Computed values

With LDA, we obtain for the (11-20) surface of YAuSi (P-6m2) (10.7 Å film) a work function of 4.4 eV.
With LDA+SOC, we obtain for the (110) surface of Mn2FeGe (F-43m) (4.0 Å film) a work function of 4.6 eV.
With rev-vdW-DF2, we obtain for a sheet of TaSnS4 (C2/m) (3 layers) (remark: doubtful) a work function of 6.0 eV.
With SOGGA, we obtain for the (11-20) surface of BaLaAu4 (P6/mmm) (4.8 Å film) a work function of 3.9 eV.
Calculations on a (0001) film of Ti3W4 (about 13 Å thick ({111} on the underlying cubic axes)) with HSE06 yield a work function of 4.5 eV.
With r2SCAN, we obtain for the (100) surface of MnCoZn2 (I4/mmm) (7.3 Å film) a work function of 4.2 eV.
Calculations on the (010) surface of Rh4NiZn (C2/m) (3.9 Å film) with PBEsol yield a work function of 4.5 eV.
With HSE06, we obtain for the (11-20) surface of TiTaCN (R3m) (9.2 Å film) a work function of 3.6 eV.
With LDA, we obtain for the (001) surface of Pd4Ag5 (I4/mmm) (4.0 Å film) (remark: doubtful: the k-mesh, or the interpolation on it, may be too coarse) a work function of 5.0 eV.
With PBEsol, we obtain for the (100) surface of MgLaPdSi2 (I-4m2) (6.3 Å film) a work function of 3.9 eV.
With BEEF-vdW, we obtain for the (101) surface of Mg5IrPd4 (P4/mmm) (9.3 Å film) a work function of 4.0 eV.
With HSE06, we obtain for a neutral Hf-on-Sn antisite (site 1 of 2) in a sheet of HfNbSn2S8 (36-atom cell) (remark: doubtful) a work function of 5.7 eV.
Calculations on the (101) surface of Sr3Co2O4Cl2 (I4/mmm) (3.8 Å film) with LDA yield a work function of 4.8 eV.
Calculations on the (110) surface of BSi2P (I-42d) (12.3 Å film) with vdW-DF3-opt2 yield a work function of 5.0 eV.
With HSE06, we obtain for a (001) film of MgY2Se3 (about 9 Å thick (on the ordered crystal's own axes), with Lu for the outermost Y) a work function of 2.2 eV.
With r2SCAN, we obtain for the (110) surface of Li2MgIn (Fm-3m) (7.0 Å film) a work function of 3.7 eV.
With r2SCAN, we obtain for the (110) surface of Ba2LaAu (P4mm) (11.1 Å film) a work function of 2.3 eV.
With r2SCAN+rVV10, we obtain for the (010) surface of Fe2PtNi4 (Cm) (5.1 Å film) a work function of 4.5 eV.
Calculations on the (100) surface of Ti4Al (Imma) (4.4 Å film) with r2SCAN+D3(BJ) yield a work function of 4.2 eV.
With HSE06, we obtain for a (10-10) film of Sc3RhCu2 (about 8 Å thick ({211} on the underlying cubic axes), with Ag for the outermost Cu) a work function of 3.5 eV.
Calculations on the (10-10) surface of Sc4AgIn2Ga (R-3m) (7.0 Å film) with r2SCAN yield a work function of 3.6 eV.
Calculations on the (101) surface of Ti2Ru3Ga (P4/mmm) (11.5 Å film) with HSE12s yield a work function of 3.7 eV.
Calculations on a Ru substitutional on Mn in a sheet of Mn2NiO8 (1 in 6) with PBEsol+U (remark: doubtful) yield a work function of 6.7 eV.
Calculations on the (110) surface of TiVCrMn (P4mm) (8.2 Å film) with HSE06 yield a work function of 4.7 eV.